First-principles data

Fe₃MoO₆ [Pna2₁, No. 33] / r2SCAN+U / shear modulus 57 GPa / elastic modulus 154 GPa
AgCrVSe₄ [P4₁22, No. 91] / r2SCAN+rVV10 / ρ_calc 5.84 g cm⁻³ / energy above the convex hull of competing phases 29 meV per atom / E_coh 3.91 eV atom⁻¹ / density of states at the Fermi energy 0.42 per eV per atom
BaCu2 [P-3m1] / the learned potential PET-MAD, at its own relaxed structure and not DFT's / volume after relaxation with a machine learning potential 28.98 Å³ per atom / MLIP formation energy (MLIP-relaxed structures) 0.050 eV atom⁻¹ / ML-potential decomposition energy (negative if stable, all structures relaxed with the same potential) 98 meV per atom
Mn₅Fe₂S₈ [P2, No. 3] / r²SCAN / largest atomic magnetic moment 4.13 μ_B / spontaneous magnetization 0.18 T / ferromagnetic stabilization energy relative to the lowest competing magnetic order -303 meV per magnetic atom